Q: What does DD-RSH-CAM give for an interstitial nitrogen atom (N_i) in tetragonal ordered Ge0.25Si0.75 (space group P-4m2, No. 115) (alloy with ordered site occupancies)?
A: The shortest N–Si separation, defect charge +1 is 1.71 Å, the shortest N–Si separation, defect charge 0 is 1.74 Å and the shortest N–Si separation, defect charge -1 is 1.64 Å.

Q: What does HSE06 on r²SCAN geometries give for an extra Ru atom in organosilicate glass (SiCOH) with two methyl groups to three Si (charge 0, mean over cells) (remark: not checked against measurements; the glass is a bond-switching model; a saddle is unconfirmed; a lower path may be missing; an electronic state is unsure)?
A: The effective migration barrier over 10 Å, measured from the lowest site is 3.46 eV.

Task: estimate the LDA result for wurtzite AlN with 12.5% Mg and 12.5% Ge on the cation sublattice (single-domain, fully relaxed Al36Mg6Ge6N48 supercell, one special quasi-random structure) (remark: not checked against measurements).
Answer: piezoelectric stress coefficient e33 1.54 C/m2, piezoelectric stress coefficient e31 -0.63 C/m2, piezoelectric stress coefficient e15 -0.37 C/m2 and effective piezoelectric stress coefficient e31,f of a clamped film -1.12 C/m2

Task: estimate the RPBE//rev-vdW-DF2 result for the surface reaction Ru(PF3)5_ads → Ru(PF3)4_ads + PF3_ads on Ru(0001) with a N precoverage of 3.8 × 10¹⁴ atoms/cm² (periodic surface cell of 1.59 square nanometres) (remark: the barrier may be too high, as the path starts above the reactants' lowest state; further bonds break past the saddle; the reactant is unbound in this method, so this means little).
Answer: transition-state energy relative to the adsorbed reactant 2.68 eV

Task: estimate the r2SCAN result for an In atom (bonded to 6 O at 2.03 to 2.44 Å) in amorphous In-Ga-Zn oxide (In:Ga:Zn = 1:1:2) (defect-free, quenched sample 5) (remark: such values missed their lab check, which had only other elements; a learned potential made the glass).
Answer: ¹¹⁵In NMR quadrupolar coupling parameter C_Q 319 MHz and η (EFG) 0.72

Task: estimate the HSE06 result for substitutional antimony on the nitrogen site (SbN) in beta-Si3N4 (N site with 3 Si ligands, mean bond length 1.74 Å, net spin moment 0 μB when the charge is -2 and 1 μB when it is -3) (remark: it has rearranged away from the named sites; one charge is never the lowest (negative U); such energies were too low in their lab check).
Answer: vertical optical transition energy for electron ionization at q = -3 1.64 eV and E_em for hole capture at q = -3 (vertical, if radiative) 4.12 eV

Q: What does r²SCAN+rVV10 give for an isolated slab with 6 metal-atom layers built from bulk P21/c HfO2 in the (001) orientation (2×1 cell, bare, doped with 2 Al for Hf and 1 O vacancy per 53 Å² cell, dopants in the outermost cation layer) (remark: not checked against measurements)?
A: The dopant solution energy with corundum Al2O3 and monoclinic HfO2 as reservoirs is 0.155 eV per Al and the change in E_vac(dopant side) − E_vac(far side) due to doping is 0.39 eV.

Q: What does r²SCAN+rVV10 give for layered hexagonal (held flat) Ga0.75Sc0.25N with Y on 2.08% of the cation sites (stress-free, one quasi-random Ga35Sc12YN48 cell)?
A: The cell volume per cation is 23.30 Å^3 and the c/a lattice parameter ratio is 1.333.

Q: What does r2SCAN give for an O atom (bonded to 1 In and 3 Zn; 2.37 Å from the defect) at an O vacancy (charge +2; the missing O was bonded to 2 In and 2 Zn; nearest metals Zn at 1.8 Å, In at 2.3 Å, Zn at 2.9 Å, In at 2.9 Å and Zn at 3.2 Å) in amorphous 2:1:2 indium-gallium-zinc oxide (remark: such values missed their lab check; a learned potential made the glass)?
A: The oxygen-17 quadrupolar coupling C_Q is -2.01 MHz and the η (EFG) is 0.63.

Task: estimate the PBEsol ΔSCF on r²SCAN+rVV10 geometries result for a C atom (bonded to 3 H and N; one of 6 alike) of intact adsorbed ZrCp(NMe2)3 on hydroxylated (-111) surface of monoclinic HfO2 with 2.3 terminal and 2.3 bridging OH groups per nm² (adsorption density 0.76 nm⁻²) (remark: not checked against measurements).
Answer: C 1s CLS w.r.t. C coordinated to 3 H and 1 N in the free CpZr(NMe2)3 molecule -0.13 eV

Q: What does harmonic transition-state theory on RPBE//rev-vdW-DF2 give for the reaction cyclo[C(CH3)N(CH3)SiN(CH3)]* → SiN(C(CH3)(NCH3))(CH3)* on Ir(111)?
A: The decadic logarithm of the forward rate coefficient in s⁻¹ at 200 °C is 6.9, the decadic logarithm of the forward rate coefficient in s⁻¹ at 300 °C is 7.9, the decadic logarithm of the forward rate coefficient in s⁻¹ at 400 °C is 8.7 and the log10 of the reverse rate coefficient in s⁻¹ at 300 °C is 0.9.

Task: estimate the r2SCAN result for an additional H atom in a-Ti37Al27C36 (average over structural models, each at its lowest-energy site) (remark: a learned potential made the glass).
Answer: distance from H to the nearest host atom 1.89 Å and coordination number of H 3.7

Q: What does LAK on r²SCAN geometries give for an O atom (bonded to 2 In and 1 Ga at 1.86 to 2.27 Å) in amorphous 1:3:2 indium-gallium-zinc oxide (sample 5, generated by quenching, no defect introduced) (remark: such values missed their lab check; a learned potential made the glass)?
A: The oxygen-17 quadrupolar coupling C_Q is 4.10 MHz.

Q: What does PBE0-D3(BJ)/SMD//B3LYP-D4 with 12 explicit outer waters give for the reaction of [Zn(H2O)6]²⁺ with H2P2O7²⁻ in water to give [Zn(H2P2O7)(H2O)4] and 2 H2O (ligand, in any protonation state: pyrophosphate) (remark: the same calculation in ωB97M-V/SMD missed its lab check; the method's mean absolute error on like measurements is 2.2 log units)?
A: The binding constant expressed as log10 K at 25 °C is 6.0.

Q: What does optB88-vdW//rev-vdW-DF2 give for the dissociation of adsorbed Al(CH3)Cl2 into adsorbed Al(CH3)Cl and Cl on the Al/Co-terminated CoAl(110) surface (remark: this method puts whole depositions too far uphill)?
A: The energy of reaction with all species adsorbed separately is -0.31 eV.

Task: estimate the PBEsol result for the band of the bend of OH bonded to Si (the 3rd highest in wavenumber of 3 such; 4 modes per cell) at the reacting site before the step O-H* + SiMe3Cl → O-SiMe3* + HCl on amorphous SiO2 with 4.1 OH per nm² (1.5 nm² cell) (remark: not checked against measurements; one small patch, and a learned potential made the glass).
Answer: IR intensity per cell from the dynamic dipole normal to the surface 72 km/mol

Q: What does PBEsol ΔSCF on HSE06 geometries give for an N atom (bonded to 1 H at 1.02 Å and 2 Si at 1.70 to 1.72 Å; at the interface) in a stack of Si3N4 on (001)-oriented Si (remark: atoms' shifts narrowly missed their lab check; one small model of the interface)?
A: The N 1s core-level shift with respect to the mean binding energy in the a-Si3N4 interior is -0.51 eV, the initial-state N 1s CLS (vs. a-Si3N4 interior average) is -0.31 eV and the final-state contribution to the N 1s core-level shift relative to the mean line inside the amorphous Si3N4 is -0.20 eV.

Task: estimate the RPBE//r²SCAN+rVV10 result for the reaction SiH3Cl(g) → SiH3* + Cl* (dissociative adsorption) at the two atoms of one dimer (bare Si and bare Si) on otherwise chlorine-covered, 2×1-reconstructed (001) surface of silicon (computational cell spanning 2.36 nm^2) (remark: not checked against measurements).
Answer: binding energy of the reactant to the surface (negative if bound) 0.01 eV and energy of reaction from isolated reactants to product -1.48 eV

Task: estimate the HSE06 on r²SCAN+rVV10 geometries result for rock-salt Al0.67Sc0.33N doped with 12.5 at.% Lu (cation basis) (σ = 0, single SQS configuration, Al26Sc16Lu6N48) (remark: this method missed its lab check).
Answer: calculated band gap (counting any defect levels) 1.81 eV

Task: estimate the HISS result for oxygen vacancy near the SiO2/Si(111) interface (2.5 Å from interface 2 in a-SiO2, coordinated by 2 Si) (remark: one site in one model; a metastable level in HSE06; a lower state of another sort isn't counted; the same calculation in HSE06 missed its lab check).
Answer: Fermi energy relative to the Si VBM at which charge states +2 and +1 are equally stable 0.95 eV

Task: estimate the ωB97M-V//ωB97X-D3(BJ) result for gaseous WOCl3(NHMe2) (name: trichloro(dimethylamine)oxotungsten) (remark: not checked against measurements; a ground state's spin is unsure).
Answer: electron affinity (adiabatic) 1.67 eV

Task: estimate the r²SCAN ΔSCF on HSE06 geometries result for an O atom (bonded to 1 H at 0.97 Å and 2 Hf at 2.12 to 2.15 Å; bonded to the added H; 0.6 Å into the monoclinic HfO2 from the interface) at an O vacancy with added 2 H (charge +2; 0.9 Å into the monoclinic HfO2 from the interface) in a stack of amorphous SiO2 with a monoclinic HfO2(001) overlayer (remark: atoms' shifts narrowly missed their lab check; one small model of the interface).
Answer: O 1s core-level shift relative to the same atom in the defect-free structure 3.05 eV

Q: What does optB88-vdW on rev-vdW-DF2 geometries give for an ordered monolayer of the thiol C11H25NS (R-SH → RS* + ½ H2, R = 11-aminoundecyl) on bare Cu(111) (3.64 molecules per nm², 1 per cell) (remark: this kind of calculation missed its lab check; without the metal adatoms that real thiolates bind; such changes were mostly too negative; noisy by about 0.05 eV)?
A: The WF shift vs. uncoated substrate is -0.36 eV.

Q: What does r²SCAN+rVV10 give for a free-standing (101) film of 8 cation layers cut from polar orthorhombic (Pca21) Hf0.5Zr0.5O2 (polar axis c, Hf and Zr in alternate planes, with 3 H2O taken up on each face and 1 × (H⁺ taken off on the positive face and H⁺ added on the negative face) per 37 Å² cell) (remark: not checked against measurements)?
A: The average bond length of 3-fold coordinated O at the negative polar surface is 2.12 Å, the Bader charge averaged over O atoms bound to 3 cations on the face with negative polarization charge is -1.32 e, the mean bond distance to the cation for 1-coordinate OH on the negatively polarised face is 2.11 Å, the avg. Bader partial charge of OH (bound to 1 cation, negative polar surface) is -0.70 e, the mean bond length ⟨d⟩ between OH and its 2 cation neighbours on the face with negative bound charge is 2.19 Å and the mean net charge from Bader analysis of OH with 2 cation neighbours on the polarisation's negative face is -0.70 e.